compound, space group, system, functional, remark, substitution energy [eV]
ScNi6Ge4, P-6m2, "gallium replacing germanium (Ga_Ge) (9-fold site), 1-in-12 replacement", PBEsol, -, 0.19
MgS, Pmmn, "gold replacing magnesium (Au_Mg) (site 2 of 2), 1-in-24 replacement", HSE06, -, 4.29
Ca2Rh4GaSn3, C222, "bismuth replacing tin (Bi_Sn) (4-fold site), 1-in-9 replacement", LDA, doubtful: it includes the strain energy of another functional's geometry, 0.91
Ba2Mg6In, C2/m, "lanthanum replacing barium (La_Ba), 1-in-8 replacement", rev-vdW-DF2, doubtful: it includes the strain energy of another functional's geometry, 0.19
Ti4InN2S, P-6m2, "thallium replacing indium (Tl_In), 1-in-4 replacement", optB86b-vdW, doubtful: it includes the strain energy of another functional's geometry, 0.43
Ti5Se4, I4/m, "ruthenium replacing titanium (Ru_Ti) (7-fold site), 1-in-15 replacement", rev-vdW-DF2, doubtful: it includes the strain energy of another functional's geometry, 1.60
Ca8Sb5Te, I-4, "tin replacing antimony (Sn_Sb) (site 1 of 2), 1-in-10 replacement", LDA, doubtful: it includes the strain energy of another functional's geometry, 1.33
Cs2Li3GaO4, Ibam, "manganese replacing lithium (Mn_Li) (site 2 of 2), 1-in-12 replacement", PBEsol, -, 3.78
Mg3V2O8, Cmce, "sulfur replacing oxygen (S_O) (site 1 of 3), 1-in-16 replacement", PBEsol, -, 4.06
CuIn2AsSe2, I-4m2, "bromine replacing selenium (Br_Se), 1-in-10 replacement", r2SCAN, -, 0.72
PtPd2Al, I4/mcm, "silver replacing platinum (Ag_Pt), 1-in-8 replacement", PET-OMat-S (machine-learned potential), -, 0.54
TiRh3, P63/mmc, "iron replacing rhodium (Fe_Rh), 1-in-18 replacement", HSE06, doubtful: it includes the strain energy of another functional's geometry, 0.37
Au6CuIn3, R-3, "palladium replacing gold (Pd_Au) (next to 5 Au, 1 Cu and 5 In), 1-in-24 replacement", r2SCAN, -, -0.50
Rb2AcLaS4, P2/m, "phosphorus replacing sulfur (P_S) (next to 2 Ac, 1 La and 3 Rb), 1-in-16 replacement", PET-OMat-S (machine-learned potential), -, 3.12
InGa6As7, I-4m2, "antimony replacing arsenic (Sb_As) (site 4 of 4), 1-in-35 replacement", r2SCAN, -, 0.68
NiAu7, Fm-3m, "indium replacing gold (In_Au) (next to 10 Au and 2 Ni), 1-in-28 replacement", PET-MAD-S 1.6 (machine-learned potential), -, -0.61